DFT results

Calculations on In:ZrO2 in the antipolar Pbca phase, 6.25 cation% In, with compensating V_O on 1.56% of O sites (epitaxial constraint: polar phase (111), biaxial strain -2%, orientation of lowest energy for this phase, 1 SQS, Zr30In2O63) with r²SCAN+rVV10 yield a mean net Bader charge of In of 2.01 e, a mean net Bader charge of Zr of 2.68 e and a mean net Bader charge of O of -1.34 e.

Calculations on amorphous In2O3 (in cells of 150 atoms) with r²SCAN (remark: a learned potential made the glass) yield a mean In Bader charge of 1.93 e and a mean O Bader charge of -1.29 e.